Simulation summary

the reaction Ru(chd)(CO)3* → Ru(CO)3* + chd* on Ru(10-15) precovered with 5.9 CO per nm², 1.69 nm² cell, chd: 1,3-cyclohexadiene by r2SCAN+rVV10//rev-vdW-DF2 (remark: the same calculation in rev-vdW-DF2 missed its lab check on clean surfaces' barriers; the barrier may be far too high, as the path may not begin at the reactant's lowest pose; the clean surface was searched harder than the layer; it binds differently on the clean surface; DFT didn't follow the whole path; the clean surface's value is doubtful) => ETS(covered) − ETS(clean), both relative to the gas phase 0.67 eV